Within r²SCAN+rVV10, a C atom (bonded to H and 2 C; one of 3 alike) of intact adsorbed benzene on pristine Co(0001) (surface concentration Γ = 1.19 nm⁻²) is found to have an internuclear distance of the carbon-hydrogen bond of 1.09 Å, a d(C–C) of 1.44 Å and a height above the topmost non-hydrogen atom of the adsorbate-free surface of 2.0 Å.
Within r²SCAN+rVV10, a C atom (in C3H6O; bonded to 3 H and C; 0.2 Å above the adsorbate-free surface's top heavy atom) of reacted acetone (inserted into a surface Si-O bond) on dehydrated a-SiO$_{2}$ (strained, exposed Si sites, 1.4 free OH nm⁻²) (surface concentration Γ = 0.69 nm⁻²) (remark: one small patch, and a learned potential made the glass; the surface is metastable, as it has a lower form; other products may be lower) is found to have an internuclear distance of the carbon-hydrogen bond of 1.09 Å and a d(C–C) of 1.51 Å.
Within r²SCAN+rVV10, a C atom (in CH3O3S; bonded to 3 H and S) of the adsorbed product of the step OH* + MeSO3H → O3SMe* + H2O on In$_{2}$O$_{3}$(111) (bixbyite, hydroxylated, bridging OH: 3.4 nm⁻²) (surface concentration Γ = 0.56 nm⁻²) (remark: the product may have lower forms) is found to have an internuclear distance of the carbon-hydrogen bond of 1.09 Å, an internuclear distance of the carbon-sulfur bond of 1.76 Å and a height above the topmost non-hydrogen atom of the adsorbate-free surface of 2.8 Å.
Within r²SCAN+rVV10, a C atom (in C3H9Si; bonded to 3 H and Si; one of 3 alike) of the adsorbed product of the step O-H* + SiMe3(NMe2) → O-SiMe3* + HNMe2 on hydroxylated m-HfO$_{2}$(001) at a bridging OH coverage of 7.6 nm⁻² (surface concentration Γ = 0.95 nm⁻²) (remark: the product may have lower forms) is found to have an internuclear distance of the carbon-hydrogen bond of 1.09 Å, an internuclear distance of the carbon-silicon bond of 1.87 Å and a height above the topmost non-hydrogen atom of the adsorbate-free surface of 2.3 Å.
Within r²SCAN+rVV10, a C atom (in C2H6Ga; bonded to 3 H and Ga; one of 2 alike) of reacted GaMe3 (split into C2H6Ga (on F) and CH3 (on Al)) on F-terminated amorphous Al$_{2}$O$_{3}$ (7.2 F nm⁻²) (surface concentration Γ = 0.90 nm⁻²) (remark: one small patch, and a learned potential made the glass; the surface is metastable, as it has a lower form; other products may be lower) is found to have an internuclear distance of the carbon-hydrogen bond of 1.09 Å, an internuclear distance of the carbon-gallium bond of 1.92 Å and a height above the topmost non-hydrogen atom of the adsorbate-free surface of 0.9 Å.
A C atom (bonded to H, O and C) of intact adsorbed MeCHO on (2×2)-O_hcp/Ru(0001) at θ_O = 0.25 (surface concentration Γ = 0.99 nm⁻²) was studied in r²SCAN+rVV10, where its internuclear distance of the carbon-hydrogen bond equals 1.10 Å, its internuclear distance of the carbon-oxygen bond equals 1.23 Å, its d(C–C) equals 1.48 Å and its height above the topmost non-hydrogen atom of the adsorbate-free surface equals 1.8 Å.
Within r²SCAN+rVV10, a C atom (bonded to H, 2 C and Ni; one of 8 alike) of intact adsorbed NiCp2 on bare, unpassivated NiSi(010) (space group No. 62, Pnma setting, b shortest) (surface concentration Γ = 0.89 nm⁻²) (remark: the thin slab distorts; the surface is metastable, as it has a lower form; partly dissociated, with a bond stretched by over 18%) is found to have an internuclear distance of the carbon-hydrogen bond of 1.08 Å, a C-C bond length (min) of 1.42 Å, a maximum bond distance r$_{max}$(C–C) of 1.44 Å, an internuclear distance of the carbon-nickel bond of 2.06 Å and a height above the topmost non-hydrogen atom of the adsorbate-free surface of 5.7 Å.
A C atom (bonded to H and 2 C; the lower in binding energy of 2 such; one of 2 alike) of gaseous pyridine (free gas-phase molecule) was studied in r²SCAN+rVV10, where its internuclear distance of the carbon-hydrogen bond equals 1.08 Å and its d(C–C) equals 1.39 Å.